DFT results

bulk MgF2 [P42/mnm], etch reaction MgF2(s) + 2 CF3COOH(g) → Mg(CF3COO)2(g) + 2 HF(g) by HSE06-D3(BJ)//r²SCAN+rVV10 (remark: only r2SCAN+rVV10 has a lab check's verdict) => overall reaction energy per atom removed 3.28 eV
α-AlF3(01-12) with one added AlF3 unit, reaction Al* + 3 F* + 2 CH3CN(g) → AlF3(CH3CN)2(g) at the added Al atom (originally bonded to 5 F), 1.92 nm² cell by RPBE//r²SCAN+rVV10 (remark: not checked against measurements) => overall reaction energy per atom removed 0.50 eV
solid GaF3 [R-3c], etch reaction GaF3(s) + 2 H2O(g) → GaF(OH)2(g) + 2 HF(g) by rev-vdW-DF2//r²SCAN+rVV10 (remark: only r2SCAN+rVV10 has a lab check's verdict) => overall reaction energy per atom removed 2.55 eV
Ni (bulk) [Fm-3m], etch reaction Ni(s) + 2 HCl(g) + 2 PMe3(g) → NiCl2(PMe3)2(g) + H2(g) by r²SCAN+rVV10 (remark: another spin state is close in energy) => overall reaction energy per atom removed -2.29 eV